Relaxed structures from a DFT study of interstitial O near the interface of orthorhombic Hf0.5Zr0.5O2(100) on amorphous SiO2

They can include metastable forms and reference structures, such as a clean host or a free molecule. Learned potentials proposed many of the starting structures, and made any amorphous part.

A periodic cell (Hf25O175Si37Zr25, charge +2), relaxed in r2SCAN:
262
Lattice="11.3069 0 0 0.0483 11.343 0 0 0 25.8547" pbc="T T T"
O 9.681 7.988 0.003
O 11.173 10.276 0.034
O 6.72 1.079 0.148
O 2.87 6.01 0.13
O 4.95 7.66 0.231
O 9.297 1.877 0.28
O 0.341 6.774 0.299
O 7.265 8.84 0.273
O 4.87 4.108 0.399
O 2.435 10.914 0.359
Zr 2.428 1.832 0.936
Zr 9.115 4.115 0.922
Hf 1.095 4.965 0.899
Hf 3.559 9.297 1.026
Zr 11.296 8.601 1.169
Zr 6.83 10.705 1.247
Hf 5.915 2.774 1.343
Zr 4.64 5.842 1.261
Hf 10.464 0.604 1.418
Hf 8.234 7.392 1.393
O 8.795 10.727 1.744
O 4.258 1.588 1.778
O 10.922 3.69 1.812
O 6.588 6.191 1.857
O 1.868 8.44 1.867
O 7.692 3.322 2.421
O 2.035 3.409 2.434
O 5.338 10.082 2.401
O 0.936 1.087 2.456
O 3.217 5.586 2.647
O 8.899 5.606 2.58
O 9.92 7.925 2.553
O 6.495 1.021 2.732
O 4.169 7.921 2.663
O 11.048 10.228 2.679
O 0.708 6.132 2.936
O 5.294 4.014 3.012
O 7.497 8.637 3
O 3.019 10.725 3.023
O 9.791 1.616 3.102
Zr 4.608 0.506 3.598
Zr 0.268 2.853 3.586
Zr 7.058 5.113 3.627
Zr 2.422 7.324 3.587
Zr 9.27 9.699 3.699
Hf 7.954 1.814 3.994
Hf 3.432 4.074 3.99
Hf 10.307 6.307 3.99
Hf 5.655 8.582 3.951
Hf 1.267 10.883 3.959
O 3.494 1.981 4.452
O 10.328 4.243 4.5
O 5.824 6.52 4.494
O 1.262 8.792 4.504
O 8.089 11.098 4.524
O 0.52 1.279 5.027
O 5.075 10.331 5.027
O 7.3 3.556 5.06
O 2.761 5.812 5.119
O 9.582 8.094 5.059
O 1.679 3.559 5.218
O 8.457 5.843 5.223
O 6.172 1.302 5.319
O 3.956 8.076 5.287
O 10.719 10.377 5.256
O 9.172 2.012 5.744
O 4.684 4.249 5.727
O 0.179 6.52 5.724
O 6.964 8.809 5.713
O 2.486 11.071 5.724
Zr 0.096 8.632 6.245
Zr 2.316 1.801 6.255
Zr 9.129 4.078 6.253
Zr 4.569 6.336 6.266
Zr 6.847 10.892 6.266
Hf 10.39 0.629 6.568
Hf 5.867 2.873 6.636
Hf 1.374 5.135 6.629
Hf 8.142 7.435 6.572
Hf 3.663 9.672 6.604
O 10.958 3.969 7.144
O 1.953 8.535 7.145
O 4.149 1.748 7.181
O 6.418 6.281 7.176
O 8.684 10.824 7.162
O 0.843 1.123 7.6
O 9.887 7.978 7.646
O 7.633 3.439 7.728
O 3.146 5.656 7.709
O 5.408 10.222 7.663
O 8.803 5.692 7.816
O 11.067 10.22 7.808
O 1.981 3.388 7.914
O 4.325 7.954 7.936
O 6.53 1.152 7.959
O 0.775 6.277 8.346
O 9.767 1.722 8.375
O 5.257 4.004 8.449
O 3.077 10.78 8.39
O 7.515 8.56 8.455
Zr 6.978 5.23 8.846
Zr 9.235 9.777 8.85
Zr 4.735 0.617 8.929
Zr 0.171 2.873 8.924
Zr 2.506 7.459 8.891
Hf 10.244 6.438 9.125
Hf 1.22 10.857 9.137
Hf 7.954 1.908 9.289
Hf 3.399 4.015 9.289
Hf 5.683 8.693 9.344
O 1.202 8.8 9.683
O 10.345 4.389 9.754
O 3.466 1.932 9.875
O 5.867 6.599 9.979
O 8.255 11.266 9.978
O 0.595 1.218 10.124
O 9.58 8.171 10.239
O 2.75 5.82 10.289
O 5.245 10.461 10.264
O 7.305 3.734 10.418
O 8.442 5.975 10.367
O 10.705 10.398 10.351
O 6.191 1.512 10.627
O 1.579 3.565 10.624
O 3.885 8.191 10.559
O 9.246 2.249 10.99
O 11.278 6.58 11.009
O 4.481 4.09 11.104
O 2.339 10.936 11.134
O 6.972 8.923 11.315
Zr 9.115 4.28 11.438
Zr 2.196 1.646 11.486
Zr 4.432 6.313 11.462
Zr 0.106 8.697 11.46
Hf 10.021 0.476 11.633
Hf 8.293 7.529 11.697
Zr 6.728 11.069 11.738
Hf 1.23 5.324 11.853
Hf 6.046 3.153 11.961
O 1.801 8.312 12.294
Hf 3.341 9.569 12.295
O 10.87 4.064 12.505
O 0.285 1.548 12.612
O 8.448 11.301 12.611
O 5.886 5.393 12.687
O 2.948 5.916 12.934
O 4.731 7.902 12.878
O 9.717 8.272 12.892
O 10.898 10.376 12.911
O 3.493 1.37 13.009
O 8.532 5.894 12.963
O 5.098 10.616 13.099
O 6.046 1.525 13.186
O 7.946 3.557 13.16
O 1.859 3.428 13.345
Si 0.261 2.932 13.416
O 0.656 6.062 13.677
Si 4.752 0.731 13.809
Si 10.217 9.379 14.013
O 4.456 3.902 14.128
O 5.353 7.712 14.144
O 2.64 10.002 14.123
Si 8.173 4.851 14.187
Si 5.425 5.232 14.24
Si 2.082 6.303 14.357
Si 2.899 3.688 14.642
O 4.696 6.594 14.83
O 0.2 8.878 14.81
O 11.006 2.795 14.861
O 6.789 5.003 15.037
O 9.031 9.612 15.087
O 2.372 7.627 15.184
Si 1.773 9.124 15.165
O 9.268 5.017 15.345
O 2.458 5.053 15.345
O 4.685 0.822 15.433
O 2.735 2.44 15.62
O 0.274 0.411 15.941
Si 11.004 1.889 16.2
Si 4.011 1.895 16.476
O 9.549 7.434 16.46
O 9.452 1.732 16.577
Si 9.141 9.001 16.621
O 4.944 3.22 16.681
Si 9.546 5.843 16.738
O 1.705 9.728 16.676
Si 0.444 10.636 17.137
O 0.511 2.742 17.296
O 10.914 5.216 17.324
O 10.35 9.816 17.336
O 7.429 3.06 17.413
O 7.715 9.158 17.399
Si 8.698 2.225 17.916
Si 5.983 3.571 17.878
O 8.478 5.547 17.887
O 3.594 1.396 17.955
Si 11.119 3.872 18.223
O 6.003 5.144 18.266
O 0.643 0.143 18.49
O 8.237 0.912 18.71
O 9.728 3.183 18.739
Si 7.068 8.9 18.895
Si 7.331 5.803 18.976
O 5.548 2.658 19.134
O 5.464 9.02 19.2
O 7.374 7.372 19.276
Si 4.208 1.805 19.429
O 0.761 4.229 19.451
O 1.326 6.859 19.687
O 0.703 9.388 19.875
O 7.798 9.938 19.886
Si 8.495 0.013 20.023
Si 0.335 10.943 19.977
O 4.622 0.455 20.176
O 10.092 11.105 20.286
O 7.54 5.049 20.391
Si 1.222 5.414 20.419
O 3.299 2.652 20.481
Si 1.576 8.225 20.531
O 3.128 8.676 20.49
Si 4.731 8.758 20.646
O 2.689 5.123 20.997
O 1.083 0.405 21.11
O 5.136 4.361 21.209
O 7.959 0.848 21.265
O 5.267 7.404 21.359
Si 3.626 3.921 21.476
Si 6.651 4.609 21.675
O 0.201 5.532 21.673
O 5.139 9.897 21.735
Si 4.7 0.111 21.763
O 0.97 8.009 22.029
O 7.276 3.242 22.242
Si 7.241 1.65 22.423
O 3.29 0.32 22.468
O 5.738 1.072 22.547
Si 1.724 0.623 22.561
O 6.573 5.743 22.837
Si 0.434 6.676 22.8
Si 5.528 6.983 22.9
O 1.458 2.119 23.13
O 3.446 3.685 23.076
O 4.142 6.658 23.664
O 10.39 6.792 23.673
O 1.182 10.92 23.665
O 8.092 1.379 23.782
O 1.626 6.289 23.809
O 6.227 8.184 23.764
Si 2.549 2.841 24.124
Si 2.853 6.954 24.632
O 3.337 1.728 24.98
O 2.691 8.483 25.145
Si 5.899 8.671 25.246
Si 1.123 11.102 25.248
Si 7.925 1.904 25.268
Si 10.187 6.447 25.252
O 1.878 3.576 25.469
O 10.684 4.793 25.497
O 7.438 3.409 25.631
O 5.223 10.103 25.615
O 0.589 1.229 25.782
O 8.64 5.899 25.814

A periodic cell (Hf25O175Si37Zr25, charge +2), relaxed in r2SCAN:
262
Lattice="11.3069 0 0 0.0483 11.343 0 0 0 25.8547" pbc="T T T"
O 9.692 7.988 -0.002
O 11.194 10.277 0.033
O 2.859 6.008 0.114
O 6.729 1.081 0.153
O 4.921 7.678 0.24
O 9.302 1.903 0.296
O 0.343 6.787 0.313
O 7.256 8.849 0.253
O 2.462 10.951 0.343
O 4.867 4.149 0.385
Zr 2.393 1.851 0.986
Zr 9.101 4.12 0.957
Hf 1.085 4.993 1.004
Hf 3.589 9.377 1.149
Zr 11.305 8.618 1.19
Hf 5.898 2.791 1.342
Zr 4.644 5.869 1.295
Zr 6.84 10.713 1.264
Hf 10.459 0.617 1.429
Hf 8.223 7.404 1.398
O 8.799 10.742 1.727
O 4.24 1.605 1.772
O 10.915 3.693 1.829
O 6.594 6.202 1.844
O 1.879 8.458 1.865
O 7.675 3.326 2.423
O 5.327 10.088 2.409
O 0.936 1.087 2.457
O 2.014 3.406 2.451
O 9.911 7.932 2.547
O 3.158 5.585 2.612
O 8.889 5.615 2.579
O 6.473 1.036 2.731
O 4.164 7.913 2.679
O 11.04 10.237 2.68
O 0.687 6.137 2.92
O 5.273 4.058 2.979
O 7.487 8.668 2.969
O 3.015 10.71 2.98
O 9.784 1.622 3.101
Zr 4.615 0.522 3.632
Zr 0.244 2.854 3.635
Zr 2.426 7.328 3.636
Zr 7.058 5.119 3.652
Zr 9.27 9.701 3.72
Hf 7.946 1.82 4.014
Hf 3.425 4.085 4.005
Hf 10.294 6.312 4.016
Hf 5.662 8.589 3.977
Hf 1.258 10.886 3.98
O 3.495 1.994 4.441
O 10.327 4.251 4.504
O 5.821 6.533 4.461
O 1.251 8.8 4.485
O 8.081 11.103 4.512
O 0.51 1.28 5.028
O 5.064 10.341 5.033
O 7.29 3.56 5.05
O 2.759 5.812 5.102
O 9.568 8.097 5.053
O 1.679 3.557 5.229
O 8.469 5.834 5.22
O 6.168 1.299 5.318
O 3.94 8.083 5.272
O 10.721 10.383 5.26
O 9.171 2.019 5.735
O 4.681 4.252 5.7
O 0.198 6.532 5.7
O 6.96 8.815 5.681
O 2.493 11.087 5.691
Zr 2.313 1.808 6.29
Zr 9.107 4.084 6.302
Zr 4.577 6.343 6.288
Zr 0.07 8.636 6.273
Zr 6.852 10.9 6.292
Hf 10.368 0.639 6.604
Hf 8.121 7.426 6.596
Hf 3.657 9.687 6.619
Hf 5.854 2.885 6.658
Hf 1.365 5.136 6.654
O 10.958 3.978 7.144
O 6.43 6.237 7.104
O 1.925 8.582 7.133
O 4.138 1.74 7.192
O 8.681 10.837 7.16
O 0.837 1.123 7.593
O 9.889 7.961 7.64
O 7.623 3.434 7.704
O 3.144 5.665 7.688
O 5.41 10.239 7.679
O 8.78 5.695 7.849
O 11.034 10.219 7.824
O 1.998 3.397 7.944
O 4.282 7.985 7.871
O 6.526 1.159 7.97
O 0.756 6.289 8.326
O 7.51 8.574 8.333
O 9.771 1.757 8.375
O 5.237 3.968 8.405
O 3.071 10.825 8.371
Zr 0.179 2.886 8.948
Zr 6.937 5.225 8.918
Zr 2.507 7.434 8.879
Zr 9.212 9.757 8.885
Zr 4.752 0.646 8.977
Hf 1.221 10.839 9.139
Hf 10.221 6.443 9.172
Hf 7.942 1.937 9.332
Hf 5.694 8.722 9.296
Hf 3.434 4.042 9.364
O 5.721 6.643 9.706
O 1.202 8.769 9.663
O 10.361 4.398 9.778
O 3.552 1.979 10.019
O 8.278 11.278 9.971
O 0.641 1.226 10.111
O 9.598 8.172 10.246
O 2.734 5.83 10.259
O 5.123 10.472 10.313
O 7.326 3.713 10.374
O 8.423 5.987 10.411
O 10.713 10.396 10.362
O 3.877 8.223 10.544
O 6.209 1.467 10.642
O 1.622 3.549 10.64
O 7.032 8.958 10.942
O 9.272 2.224 11.011
O 4.714 4.335 11.034
O 11.321 6.567 11.023
O 2.239 10.853 11.082
Zr 2.171 1.565 11.529
Zr 9.097 4.282 11.461
Zr 4.46 6.42 11.461
Zr 0.106 8.69 11.451
Hf 10 0.438 11.662
Zr 6.743 10.98 11.725
Hf 1.244 5.273 11.847
Hf 8.231 7.547 11.82
Hf 5.931 3.038 12.121
O 6.368 6.405 12.235
O 1.861 8.277 12.269
Hf 3.401 9.591 12.262
O 10.892 4.016 12.494
O 0.244 1.48 12.632
O 8.465 11.202 12.614
O 3.012 5.833 12.84
O 7.915 3.167 12.938
O 9.87 8.127 12.908
O 10.933 10.287 12.94
O 3.405 0.837 12.988
O 8.658 5.715 13.032
O 6.016 1.259 13.131
O 4.591 7.819 13.171
O 5.189 10.366 13.158
O 1.866 3.26 13.284
Si 0.251 2.882 13.42
O 4.435 3.335 13.492
O 7.276 8.423 13.46
Si 6.085 7.372 13.584
Si 4.761 0.485 13.827
O 0.804 5.88 13.774
O 7.049 3.905 13.891
Si 10.306 9.243 14.039
O 2.631 9.828 14.117
Si 2.285 6.125 14.338
Si 3.134 3.483 14.39
Si 7.8 5.358 14.368
O 6.517 6.306 14.762
O 0.285 8.684 14.823
O 10.993 2.744 14.873
O 9.182 9.584 15.144
O 2.902 4.877 15.166
O 2.539 7.441 15.214
Si 1.848 8.91 15.188
O 4.746 0.674 15.443
O 2.856 2.346 15.504
O 8.746 5.18 15.63
O 0.412 0.352 15.942
Si 11.07 1.806 16.191
Si 4.108 1.851 16.404
O 5.072 3.169 16.549
O 9.531 1.572 16.613
O 9.611 7.458 16.628
Si 9.23 9.035 16.691
O 1.79 9.585 16.671
Si 9.499 5.878 16.893
O 10.88 5.078 17.139
Si 0.589 10.577 17.132
O 0.57 2.667 17.291
O 7.525 3.102 17.322
O 10.464 9.831 17.389
O 7.799 9.233 17.463
Si 6.065 3.604 17.763
O 3.683 1.424 17.91
Si 8.717 2.183 17.866
Si 11.127 3.817 18.148
O 6.152 5.183 18.153
O 8.714 5.613 18.258
O 0.879 0.047 18.491
O 8.081 0.959 18.69
O 9.767 3.102 18.706
Si 7.086 8.971 18.929
O 5.574 2.785 19.067
Si 7.353 5.848 19.058
O 5.473 9.131 19.205
O 7.299 7.427 19.302
Si 4.265 1.886 19.372
O 0.73 4.282 19.371
O 1.264 6.906 19.66
Si 0.353 10.978 19.948
Si 8.48 0.096 19.992
O 0.569 9.394 20.01
O 7.822 9.989 19.952
O 10.111 11.3 20.077
O 4.72 0.576 20.176
O 3.292 2.701 20.404
Si 1.179 5.446 20.361
O 3.085 8.724 20.407
O 7.46 5.111 20.482
Si 1.541 8.246 20.534
Si 4.688 8.824 20.612
O 2.653 5.163 20.934
O 1.053 0.427 21.127
O 8.03 0.935 21.273
O 5.087 4.372 21.253
O 5.219 7.471 21.342
Si 3.564 3.949 21.435
O 0.175 5.529 21.638
Si 6.586 4.636 21.745
O 5.03 9.953 21.73
Si 4.708 0.19 21.75
O 1.039 7.967 22.061
O 7.232 3.281 22.315
O 3.298 0.487 22.438
Si 7.271 1.681 22.444
Si 1.712 0.655 22.562
O 5.79 1.054 22.581
Si 0.43 6.642 22.787
O 6.49 5.792 22.885
Si 5.476 7.054 22.884
O 3.325 3.725 23.035
O 1.381 2.12 23.184
O 4.076 6.73 23.627
O 10.387 6.777 23.663
O 1.244 10.913 23.667
O 8.129 1.406 23.797
O 1.592 6.23 23.822
O 6.161 8.252 23.756
Si 2.48 2.887 24.125
Si 2.807 6.947 24.616
O 3.346 1.82 24.987
Si 10.191 6.446 25.244
O 2.615 8.454 25.2
Si 1.136 11.11 25.248
Si 7.931 1.919 25.283
Si 5.864 8.695 25.26
O 1.84 3.602 25.497
O 10.694 4.808 25.534
O 7.428 3.419 25.645
O 5.193 10.122 25.654
O 0.593 1.236 25.778
O 8.651 5.901 25.812

A periodic cell (Hf25O175Si37Zr25, charge +1, net moment 1 μB), relaxed in r2SCAN:
262
Lattice="11.3069 0 0 0.0483 11.343 0 0 0 25.8547" pbc="T T T"
O 9.681 7.979 -0.001
O 11.182 10.259 0.022
O 6.724 1.056 0.148
O 2.874 5.991 0.155
O 4.948 7.632 0.22
O 7.262 8.825 0.249
O 9.3 1.866 0.275
O 0.335 6.763 0.312
O 4.87 4.094 0.392
O 2.44 10.898 0.367
Zr 2.421 1.825 0.94
Zr 9.109 4.106 0.927
Hf 1.09 4.95 0.91
Hf 3.554 9.274 1.031
Zr 11.29 8.594 1.176
Hf 5.912 2.761 1.346
Zr 4.644 5.82 1.281
Zr 6.827 10.681 1.257
Hf 10.464 0.596 1.42
Hf 8.229 7.386 1.391
O 8.794 10.722 1.733
O 4.251 1.581 1.776
O 10.914 3.674 1.81
O 6.594 6.18 1.848
O 1.86 8.432 1.868
O 7.688 3.311 2.418
O 2.028 3.404 2.427
O 5.322 10.079 2.405
O 0.934 1.08 2.453
O 8.896 5.597 2.575
O 9.909 7.918 2.552
O 6.487 1.013 2.733
O 3.214 5.58 2.66
O 4.162 7.912 2.651
O 11.039 10.223 2.677
O 0.702 6.116 2.932
O 5.288 4.016 2.997
O 7.481 8.654 2.97
O 3.011 10.719 3.035
O 9.784 1.604 3.1
Zr 4.598 0.501 3.609
Zr 0.26 2.845 3.598
Zr 7.057 5.107 3.635
Zr 2.418 7.321 3.601
Zr 9.264 9.691 3.706
Hf 7.948 1.806 4.002
Hf 3.426 4.072 4.005
Hf 10.305 6.294 3.998
Hf 5.643 8.584 3.954
Hf 1.256 10.876 3.972
O 3.491 1.978 4.457
O 10.325 4.231 4.503
O 5.821 6.524 4.468
O 1.239 8.786 4.496
O 8.08 11.091 4.522
O 0.507 1.277 5.03
O 5.06 10.333 5.046
O 7.293 3.549 5.054
O 2.751 5.809 5.119
O 9.564 8.087 5.052
O 1.673 3.552 5.221
O 8.463 5.825 5.22
O 6.17 1.292 5.324
O 3.937 8.078 5.264
O 10.705 10.378 5.262
O 9.162 2.008 5.749
O 4.68 4.246 5.711
O 0.177 6.517 5.714
O 6.949 8.806 5.688
O 2.469 11.071 5.723
Zr 2.309 1.797 6.271
Zr 9.11 4.076 6.279
Zr 4.574 6.341 6.271
Zr 0.068 8.626 6.256
Zr 6.845 10.888 6.278
Hf 10.364 0.627 6.592
Hf 5.861 2.877 6.647
Hf 1.365 5.133 6.638
Hf 8.117 7.42 6.581
Hf 3.654 9.674 6.615
O 6.429 6.227 7.121
O 1.926 8.561 7.137
O 4.137 1.74 7.199
O 10.949 3.968 7.152
O 8.672 10.83 7.16
O 0.823 1.128 7.604
O 9.877 7.956 7.643
O 7.628 3.431 7.719
O 3.141 5.657 7.689
O 5.409 10.236 7.713
O 11.027 10.208 7.82
O 1.992 3.39 7.923
O 8.792 5.686 7.852
O 4.293 7.969 7.876
O 6.517 1.162 7.967
O 0.746 6.278 8.334
O 9.759 1.745 8.411
O 5.252 3.975 8.413
O 7.498 8.554 8.354
O 3.061 10.818 8.369
Zr 0.173 2.897 8.93
Zr 6.962 5.218 8.898
Zr 2.491 7.439 8.867
Zr 9.191 9.74 8.866
Zr 4.741 0.64 8.961
Hf 1.204 10.864 9.115
Hf 10.214 6.448 9.181
Hf 7.926 1.918 9.327
Hf 3.433 4.039 9.318
Hf 5.687 8.72 9.318
O 1.206 8.793 9.683
O 10.356 4.398 9.822
O 5.757 6.642 9.753
O 8.193 11.245 9.933
O 3.519 1.969 9.958
O 0.583 1.243 10.13
O 2.748 5.816 10.243
O 9.591 8.163 10.246
O 7.318 3.702 10.413
O 8.407 5.975 10.419
O 10.676 10.412 10.352
O 5.044 10.466 10.383
O 3.844 8.224 10.508
O 6.181 1.474 10.634
O 1.614 3.545 10.607
O 4.665 4.266 11.043
O 0.09 6.621 11.02
O 6.978 8.94 11.021
O 2.218 10.915 11.025
O 9.188 2.194 11.095
Zr 4.477 6.38 11.42
Zr 0.072 8.736 11.422
Zr 2.182 1.593 11.485
Zr 9.08 4.262 11.474
Hf 10.057 0.461 11.683
Zr 6.788 10.997 11.697
Hf 1.245 5.258 11.827
Hf 8.189 7.521 11.864
Hf 5.976 3.079 12.113
Hf 3.516 9.73 12.111
O 1.889 8.461 12.342
O 6.306 6.187 12.379
O 10.908 3.962 12.484
O 8.511 11.146 12.592
O 0.306 1.472 12.66
O 2.995 5.884 12.82
O 4.533 7.955 12.829
O 9.846 8.214 12.844
O 3.502 0.817 12.899
O 10.981 10.325 12.943
O 8.868 5.756 12.982
O 6.117 1.294 13.133
O 1.948 3.26 13.239
O 7.647 3.682 13.247
O 5.264 10.381 13.174
Si 0.326 2.884 13.429
O 4.56 3.375 13.563
O 7.372 8.095 13.633
Si 4.848 0.514 13.796
O 0.796 5.807 13.758
Si 6.308 6.951 13.863
Si 10.278 9.291 14.004
O 2.573 9.766 13.986
Si 8.101 4.971 14.205
O 4.785 7.489 14.194
Si 2.265 6.103 14.324
Si 3.196 3.493 14.38
O 6.811 5.76 14.841
O 0.231 8.679 14.792
O 11.113 2.749 14.896
Si 1.795 8.882 15.125
O 9.167 9.613 15.124
O 2.926 4.877 15.15
O 2.42 7.406 15.232
O 4.765 0.679 15.412
O 2.862 2.33 15.456
O 9.095 4.84 15.461
O 0.359 0.325 15.95
Si 11.084 1.803 16.207
Si 4.096 1.831 16.38
O 9.565 7.339 16.418
O 5.04 3.158 16.534
O 9.524 1.624 16.577
Si 9.235 8.926 16.615
O 1.809 9.604 16.581
Si 9.547 5.754 16.747
Si 0.568 10.516 17.104
O 10.946 5.099 17.235
O 0.57 2.631 17.343
O 7.493 3.082 17.297
O 10.488 9.678 17.345
O 7.818 9.114 17.419
Si 6.033 3.579 17.749
Si 8.706 2.192 17.848
O 3.657 1.392 17.876
O 8.604 5.544 18.02
Si 11.14 3.797 18.197
O 6.08 5.15 18.163
O 0.912 11.305 18.472
O 8.103 0.945 18.665
O 9.742 3.115 18.702
Si 7.108 8.889 18.893
O 5.572 2.714 19.033
Si 7.356 5.79 18.982
O 5.492 9.015 19.169
Si 4.257 1.828 19.345
O 7.369 7.358 19.302
O 0.732 4.209 19.446
O 1.296 6.838 19.691
O 7.813 9.954 19.883
Si 0.353 10.908 19.943
Si 8.481 0.052 19.955
O 0.582 9.326 20.017
O 10.107 11.221 20.038
O 4.703 0.497 20.116
O 3.315 2.647 20.397
O 7.511 5.027 20.394
Si 1.201 5.388 20.415
O 3.105 8.685 20.39
Si 1.568 8.191 20.549
Si 4.712 8.754 20.592
O 2.675 5.095 20.975
O 1.03 0.383 21.114
O 5.123 4.33 21.193
O 8.038 0.863 21.256
O 5.213 7.404 21.34
Si 3.612 3.885 21.439
Si 4.71 0.127 21.698
Si 6.628 4.591 21.676
O 0.199 5.496 21.685
O 5.093 9.901 21.678
O 1.084 7.927 22.08
O 7.265 3.232 22.25
O 3.292 0.378 22.375
Si 7.27 1.635 22.41
Si 1.718 0.618 22.543
O 5.775 1.032 22.509
O 6.539 5.743 22.817
Si 0.463 6.617 22.828
Si 5.49 6.982 22.882
O 3.428 3.634 23.037
O 1.427 2.105 23.122
O 4.115 6.636 23.651
O 10.409 6.78 23.677
O 6.186 8.187 23.74
O 1.235 10.902 23.663
O 8.098 1.365 23.78
O 1.622 6.196 23.858
Si 2.53 2.82 24.114
Si 2.845 6.919 24.65
O 3.315 1.702 24.964
O 2.677 8.452 25.144
Si 5.886 8.655 25.239
Si 1.137 11.087 25.248
Si 7.925 1.887 25.27
Si 10.188 6.436 25.259
O 1.877 3.564 25.462
O 10.681 4.782 25.499
O 7.434 3.391 25.627
O 5.211 10.083 25.62
O 0.592 1.213 25.774
O 8.639 5.889 25.808
